Calculated properties

Q: What does r2SCAN give for the (010) surface of Y3Sc7 in C2/m (9.4 Å film)?
A: The WF is 2.77 eV.

Task: estimate the PBEsol result for a (001) film of MnAsSe (film thickness ~8 Å, plane indexed on the ordered lattice, Sb replacing the outermost As atoms).
Answer: WF 4.80 eV

Q: What does WC give for a (11-20)-oriented Zr4InC2S surface in #187 (d_slab = 6.7 Å)?
A: The WF is 2.83 eV.

Task: estimate the PBEsol result for the (100) surface of Ni2CuIn in I-4m2 (3.7 Å film).
Answer: WF 4.37 eV

Task: estimate the vdW-DF3-opt2 result for a (110)-oriented TiNbWAl surface in #216 (d_slab = 11.2 Å).
Answer: WF 4.67 eV

Task: estimate the r2SCAN+SOC result for the (100) surface of ScZrBi in P4/nmm (10.6 Å film).
Answer: WF 3.70 eV

Q: What does HSE06 give for a (110)-oriented La5Cu4Zn surface in #123 (d_slab = 5.1 Å)?
A: The WF is 2.64 eV.

Task: estimate the HSE06 result for a (100)-oriented La3Al2Sn2 surface in #71 (d_slab = 6.6 Å).
Answer: WF 3.52 eV

Task: estimate the vdW-DF-cx result for a (110) film of LaCu2 (ca. 13 Å thick, outermost copper exchanged for silver).
Answer: WF 3.12 eV

Q: What does HSE06 give for the (100) surface of NbPt2 in Immm (7.0 Å film)?
A: The WF is 4.61 eV.

Q: What does PBEsol give for a (110)-oriented La5AgIn4 surface in #123 (d_slab = 10.4 Å)?
A: The WF is 2.88 eV.

Q: What does PBEsol give for a (010)-oriented MgRuGa2 surface in #14 (d_slab = 7.4 Å)?
A: The WF is 4.43 eV.

Task: estimate the PBEsol result for a (0001)-oriented Au8AgZn6 surface in #148 (d_slab = 10.6 Å).
Answer: WF 4.74 eV

Q: What does MS-B86bl give for a (001)-oriented CaIr4Si2 surface in #136 (d_slab = 9.6 Å)?
A: The WF is 4.50 eV.

Task: estimate the r2SCAN result for the (110) surface plane of tellurium (Te) in #221 (d_slab = 11.1 Å).
Answer: WF 4.83 eV
In experiments on Te (hexagonal, P3121), the work function is 4.95 eV.

Q: What does LDA give for a (100)-oriented Ru3Ir surface in #44 (d_slab = 6.8 Å)?
A: The WF is 4.56 eV.

Q: What does r2SCAN give for a (001)-oriented YNi4P2 surface in #136 (d_slab = 7.1 Å)?
A: The WF is 4.21 eV.

Task: estimate the vdW-DF-C09 result for a sheet of Hf2TaSe6 in #148 (4 monolayers).
Answer: WF 5.08 eV

Q: What does r2SCAN+SOC give for a (11-20)-oriented Sc2SbS surface in #160 (d_slab = 5.6 Å)?
A: The WF is 3.85 eV.

Q: What does optPBE-vdW give for the (010) surface of Y6RhZn5 in Cmmm (22.2 Å film)?
A: The WF is 3.68 eV.

Task: estimate the LDA result for a (100)-oriented YCuBC surface in #129 (d_slab = 7.1 Å).
Answer: WF 3.75 eV

Task: estimate the r2SCAN+rVV10 result for a (001)-oriented Ru4Ni surface in #71 (d_slab = 13.1 Å).
Answer: WF 4.55 eV

Q: What does vdW-DF-C09 give for a (10-10)-oriented YScIr surface in #189 (d_slab = 18.3 Å)?
A: The WF is 2.29 eV.

Task: estimate the HSE06 result for a (001) film of CaLaSi2 (about 13 Å thick (on the ordered crystal's own axes), with Sn for the outermost Si).
Answer: WF 3.95 eV

Q: What does HSE12s give for the (11-20) surface of LaYO2 in R-3m (13.4 Å film)?
A: The WF is 2.29 eV.

Task: estimate the PBEsol result for the (010) surface of Hf3NbCN2 in Imm2 (9.0 Å film).
Answer: WF 3.18 eV

Task: estimate the PBEsol result for the (11-20) surface of Sr2CuGa in R3m (6.5 Å film).
Answer: WF 2.93 eV

Task: estimate the rev-vdW-DF2 result for a (010)-oriented RuSb surface in #62 (d_slab = 9.5 Å).
Answer: WF 4.74 eV

Task: estimate the r2SCAN result for a (10-10)-oriented HfCu2Al surface in #194 (d_slab = 10.8 Å).
Answer: WF 3.86 eV

Task: estimate the r2SCAN result for the (11-20) surface plane of tungsten diboride (WB2) in #166 (d_slab = 11.7 Å).
Answer: WF 4.44 eV

Q: What does r2SCAN give for a (10-11)-oriented Pd2AgSn4 surface in #166 (d_slab = 3.7 Å)?
A: The WF is 4.36 eV.

Q: What does PBEsol give for a (11-20)-oriented VSnO2 surface in #166 (d_slab = 7.6 Å) (remark: doubtful: the cells may be in different spin or electronic states, so their differences needn't come from the stated change)?
A: The WF is 3.65 eV.